Q: What does TM give for MnPt₃ in P6₃/mmc?
A: The net magnetization is 1.1 μB per atom.
When MnPt3 (Cu3Au type, Pm-3m) is measured, the saturation moment per atom is 1.03 μB (77 K).

Q: What does HSE06 give for Fr₂Ni₃S₄(110) surface in Fmmm (7.6 Å film)?
A: The net magnetization is 0.1 μB per atom.

Task: estimate the WC result for a slab model of the (001) surface of Fe₄Co₃ (about 10 Å thick ({100} on the underlying cubic axes), with Mn for the outermost Fe).
Answer: net magnetization 2.6 μB per atom

Q: What does PBEsol give for Fe₅Co₃PtNi(110) surface in P4mm (7.7 Å film)?
A: The net magnetization is 2.0 μB per atom.

Q: What does AM05 give for BaOsF₆(112̄0) surface in R3̄ (3.7 Å film)?
A: The net magnetization is 0.2 μB per atom.

Task: estimate the HSE12 result for Co₂Ni₇(112̄0) surface in P3̄1m (4.2 Å film) (remark: doubtful: the run may have ended in a false, metastable or unconverged electronic or spin state).
Answer: net magnetization 1.2 μB per atom

Q: What does vdW-DF2 give for HfIrCoAl in I4̄m2?
A: The net magnetization is 0.2 μB per atom.

Task: estimate the r²SCAN result for Mn₂CoAl₂B₂ in Cmmm.
Answer: net magnetization 0.2 μB per atom

Q: What does PBEsol give for a slab model of the (100) surface of VWRu (about 8 Å thick, with Fe for the outermost Ru)?
A: The net magnetization is 0.3 μB per atom.

Task: estimate the HSE06 result for CuMoO₄(110) surface in Cmcm (4.8 Å film) (remark: doubtful).
Answer: net magnetization 0.2 μB per atom

Q: What does r²SCAN give for Rh₃NiGa₂(112̄0) surface in P3̄m1 (6.3 Å film)?
A: The net magnetization is 0.3 μB per atom.

Q: What does PBEsol+SOC give for the (11-20) surface of LiCeCu2P2 in P-3m1 (4.0 Å film)?
A: The net magnetization is 0.2 μB per atom.

Q: What does optB88-vdW+U give for Ba₂UMnS₅O in I4mm?
A: The net magnetization is 0.5 μB per atom.

Q: What does r2SCAN+rVV10 give for KFeCl₄(001) surface in P2₁/c (4.9 Å film)?
A: The net magnetization is 0.8 μB per atom.

Q: What does HSE06 give for CoPtCu(100) surface in I4mm (10.6 Å film)?
A: The net magnetization is 0.8 μB per atom.

Task: estimate the HSE06 result for Sr₂CoTcO₆(100) surface in I4/m (10.9 Å film) (remark: not the ground state).
Answer: net magnetization 0.2 μB per atom

Task: estimate the r²SCAN result for CrTiHfN₃(112̄0) surface in P3m1 (6.1 Å film) (remark: not the ground state).
Answer: net magnetization 0.4 μB per atom

Task: estimate the HSE06 result for CoPt in P4/nmm (remark: doubtful: the run may have ended in a false, metastable or unconverged electronic or spin state).
Answer: net magnetization 1.3 μB per atom
In experiments on CoPt (CuAu type, P4/mmm), the saturation moment per atom is 1 μB (0 K, ordered state).

Task: estimate the r²SCAN result for Ni₃AlAg₂Cu₉ in Cm.
Answer: net magnetization 0.1 μB per atom

Q: What does r2SCAN+rVV10 give for antiperovskite Cr₃NAs(100) surface (10.5 Å film) (remark: doubtful: the cells may be in different spin or electronic states, so their differences needn't come from the stated change)?
A: The net magnetization is 1.2 μB per atom.

Task: estimate the r²SCAN result for the (110) surface of Co4NiIn5 in P4/mmm (8.7 Å film).
Answer: net magnetization 0.6 μB per atom

Q: What does HSE06 give for a slab model of the (100) surface of NbNi₈ (about 11 Å thick ({110} on the underlying cubic axes), with Co for the outermost Ni)?
A: The net magnetization is 0.7 μB per atom.

Q: What does PBEsol give for the (100) surface of HfCoPt2 in I4/mmm (7.8 Å film)?
A: The net magnetization is 0.3 μB per atom.

Q: What does LDA give for MgNiN(110) surface in P4/mmm (11.0 Å film)?
A: The net magnetization is 0.0 μB per atom.

Task: estimate the r2SCAN+rVV10 result for the (311) surface of L12 TiCo3 in Pm-3m (5.3 Å film) (remark: doubtful).
Answer: net magnetization 0.9 μB per atom

Task: estimate the HSE06 result for WCo(101̄0) surface in R3̄m (3.9 Å film).
Answer: net magnetization 0.9 μB per atom

Q: What does PBEsol+SOC give for UIrSn in P6̄2m?
A: The net magnetization is 0.6 μB per atom.

Q: What does r2SCAN+rVV10 give for SrRuFeO₆(112̄0) surface in P312 (7.6 Å film)?
A: The net magnetization is 0.4 μB per atom.

Q: What does TASK give for Ti₂Cr₂CN₃(112̄0) surface in R3̄m (4.4 Å film)?
A: The net magnetization is 0.6 μB per atom.

Task: estimate the r2SCAN+rVV10 result for Ir₂Co(100) surface in C2/m (18.6 Å film).
Answer: net magnetization 0.9 μB per atom

Task: estimate the HSE06 result for Fe₂B(100) surface in I4/mcm (7.5 Å film).
Answer: net magnetization 1.7 μB per atom

Q: What does PBEsol give for a slab model of the (110) surface of CrRuIrGa (about 10 Å thick, with Mo for the outermost Cr)?
A: The net magnetization is 0.3 μB per atom.